Computed values

crystal	system	theory	remark	result
NMe3 adsorbed on bare monoclinic ZrO2(-111)	molecular adsorbate, areal density 0.75 nm⁻²	RPBE-D3//r2SCAN+rVV10	-	ΔE_ads (negative means binding) -1.27 eV
In2O3 (Ia-3) with Se on 3.12% of the In sites (9.5×10²⁰ cm⁻³)	periodic array of neutral dopants, site beside 6 O, at the undoped r2SCAN lattice, site symmetry 1, no spin-orbit coupling	r²SCAN	not checked against measurements; another form is close in energy, and other methods may prefer it; one dopant per cell can't show mixed charge states	free-electron count per dopant 1
HCOOH* → HCO* + OH* over Rh(111) precovered with acetylacetonate at 1.3 nm⁻²	1.57 nm² cell, acac: acetylacetonate	harmonic transition-state theory on optB88-vdW//rev-vdW-DF2	the same calculation in rev-vdW-DF2 missed its lab check on clean surfaces' barriers; the barrier may be too high, as the path starts above the reactants' lowest state; any barrier to entering the layer is left out	decadic logarithm of the reactive sticking coefficient at 300 °C in the absence of blocking by the layer -1.6
SiO2 on the (001) surface of Si0.75Ge0.25 constrained in plane to the silicon lattice	Ge atom (bonded to 3 Si at 2.36 to 2.37 Å and 1 Ge at 2.43 Å; 4.5 Å from the defect's centre; 7.7 Å into the Si0.75Ge0.25 from the other interface) at interstitial H (charge -1; 8.9 Å into the Si0.75Ge0.25 from the interface) in a stack	HSE	one small model of the interface; the alloy is an ordered stand-in	IAO partial charge on Ge in the ground state -0.08 e
Ir(EtCp)(CO)2 adsorbed on Ir(111) precovered with 7.4 O per nm²	in-plane cell area 1.61 nm²	rev-vdW-DF2	-	shortest adsorbate-surface Ir-Ir bond length 2.56 Å; shortest C-Ir distance (adsorbate C, surface Ir) 2.04 Å; largest C-C bond length inside the adsorbate 1.53 Å; maximum Ir–C bond distance in the adsorbate 2.19 Å; maximum C–O bond distance in the adsorbate 1.18 Å
monoclinic hafnium dioxide	Sc_Hf–W_Hf complex, lowest-energy configuration for each charge state	HSE	not checked against measurements	relaxation volume at charge -1, Fermi level at the top of the valence band -2.4 Å3; relaxation volume at charge -1, Fermi level at the bottom of the conduction band -2.4 Å3
Al2O3 on In0.5Ga0.5As(001) (As-term.)	Al atom (bonded to 4 O at 1.72 to 1.84 Å; bonded to the added O; 1.0 Å into the amorphous Al2O3 from the interface) at an As dangling bond (backed by one Al, one Ga and one In) with O in place of the As (charge 0; 0.7 Å into the In0.5Ga0.5As from the interface) in a stack	PBEsol ΔSCF on HSE06 geometries	atoms' shifts narrowly missed their lab check; one small model of the interface; the alloy is an ordered stand-in; the frozen core made Al's shifts 12% off in test molecules	Al 2p binding energy shift relative to the average inside the defect-free amorphous Al2O3 -0.92 eV; Al 2p core-level shift in the initial-state approximation, relative to the average for atoms inside the amorphous Al2O3 in the absence of the defect -0.70 eV; screening contribution to the Al 2p binding-energy shift with respect to the average inside the a-Al2O3 without the defect -0.22 eV
an extra Ag atom in amorphous La2O3	charge 0, mean over cells	r2SCAN+rVV10 on r2SCAN geometries	not checked against measurements; a learned potential made the glass; the glass settles at the lowest site, which raises the barrier; charge or spin leaves the guest in some cells	migration barrier over 10 Å from the lowest-energy site 2.08 eV
the aqueous cleavage of the Ge-Ge bond of Ge(GeH3)(OH)2-GeH3 (a cluster model of germanium) by HF2⁻	4 further explicit waters, etchant at 1 mol/L, an alternative to the lowest path found, direct path with no adduct	ωB97M-V/SMD//B3LYP-D4	this method missed its lab check; ωB97M-V's barriers for Ge and SiGe are far above those from measured etch rates	free energy of activation ΔG_act (25 °C, max. rise from reactants or any prior minimum) 118.1 kJ/mol
bare tetragonal SrTiO3(001), SrO-ended	ordered monolayer of the phosphonic acid C18H39O3P (R-PO(OH)2 → RPO3H* + H*, R = octadecyl, H* on a surface anion), 3.3 molecules per nm², 1 per cell	optB88-vdW on rev-vdW-DF2 geometries	this kind of calculation missed its lab check; such changes were mostly too negative; protons moved, so the layer isn't quite the equation's product; includes a rearrangement of the surface	change in work function after coating, taken as the vacuum-level step with band bending neglected 1.57 eV
ZnO:Bi (P63mc, [Bi] = 1.2×10²¹ cm⁻³, 2.78% of Zn sites)	neutral dopants on a regular lattice, r2SCAN cell of the dopant-free crystal, SOC off	HSE06 on r2SCAN geometries	not checked against measurements	VBM shift upon doping, with host-core alignment -0.013 eV; valence-band-edge spectral weight after doping 92 %; atom-projected weight of Bi at the valence band edge E_V 0.0 %; shift of the conduction band minimum on doping, referenced to the host atomic cores 0.222 eV; conduction-band-edge spectral weight after doping 79 %; Bi character at the bottom of the conduction band 5.7 %
single layer of In2O3 adopting an α-In2Se3-type lattice	centred-middle-anion AbCaB structure with octahedral metals, clamped to the polar lattice	r2SCAN+rVV10	not checked against measurements; the polar form has no barrier to reversal	E − E_polar -364.65 meV per 5-atom cell
aqueous cleavage of the Si-O bond of Si(OH)3-OAl(OH)3⁻ (a cluster model of a silicate of Al) by F⁻	with 3 extra explicit water molecules and 1 M etchant, via an associative route	r2SCAN-D4/SMD//B3LYP-D4	this method missed its lab check; continuum solvation is poor at so high a charge; includes the metal's uptake of water; the metal may hold too few waters; forms with a further bridge, which can be much lower, were left out	ΔG of the first intermediate (adduct) vs. separated reactants at 25 °C 52.0 kJ/mol; ΔG‡(TS2, H transfer) measured from the separated reactants at 25 °C 73.8 kJ/mol; second-intermediate free energy referenced to the free reactants (adduct, 25 °C) 62.1 kJ/mol; Gibbs free energy of TS3 (Si-O bond cleavage) relative to the separated reactants at 25 °C 80.0 kJ/mol
amorphous WO3	reaction W-O + H2S → W-SH + H-O of one molecule with one W-O bond, at one 1.7 Å bond picked for a low product, with the attacked W bonded to 4 O, and the leaving O to 1 W	r2SCAN+rVV10	barely checked against measurements; a learned potential made the glass; its cells are open ones, with large voids; probably about 0.2 eV too low, to judge by coupled cluster on molecules; the search is unsure in glasses with a metal; the attacked bond doesn't fully break	energy of the activated complex relative to the free gas and the bare glass 0.44 eV
amorphous oxide of In and Ga in the atomic ratio 2:1	In atom (bonded to 5 O at 2.07 to 2.25 Å), non-defective cell, melt-quench realization 5	LAK on r2SCAN geometries	such values missed their lab check, which had only other elements; a learned potential made the glass	¹¹⁵In quadrupolar coupling constant C_Q 201 MHz
(101) surface of α-cristobalite SiO2 with 4.9 Q³ silanols/nm²	band of the bend of OH bonded to Si (mixed with the Si-O stretch of OH bonded to Si; motion of the slab's own bonds; the higher in wavenumber of 2 such; one mode per cell) at the reacting site after the step Mo(CO)6 → Mo(CO)5* + CO, in-plane cell area of 1.6 nm²	r2SCAN+rVV10	such values missed their lab check in r2SCAN+rVV10; the product may have lower forms	harmonic frequency 975 1/cm